Simulation summary

crystal  space group  system  method  density of states within about 0.2 eV of the Fermi level [states/eV per atom]  mean Fermi velocity [10⁵ m/s]  energy relative to the unstrained cell [meV/atom]  mean in-plane stress, positive in tension [GPa]
B2 nickel monoaluminide  Pm-3m  +1.6% biaxial strain in the (110) plane  r²SCAN  0.407  7.441  6.123  5.404